Simulation summary

LDA on r²SCAN+rVV10 geometries run on freestanding ZrO2 membrane with (001) faces and 6 cation layers, derived from the polar oIII polymorph (Pca2_1), c-axis polar slab, in-plane lattice relaxed, areas before relaxation, 1 × (OH⁻ on the positive, H⁺ on the negative face) per 27 Å² cell (remark: not checked against measurements; rough, as the bare film leaves this phase) finished: reaction energy relative to the bare film per pair of charges added to the surfaces, with uptake of H2O (negative if favorable) = 0.149 eV
LDA on r²SCAN+rVV10 geometries run on freestanding Hf0.5Zr0.5O2 membrane with (101) faces and 4 cation layers, derived from the polar oIII polymorph (Pca2_1), polar along c, Hf and Zr ordered in alternate layers, positive face carrying 1 extra OH⁻ and negative face 1 extra H⁺ per 37 Å² (remark: not checked against measurements; the bare film is only metastable) finished: reaction energy relative to the bare film per pair of charges added to the surfaces, with uptake of H2O (negative if favorable) = -2.755 eV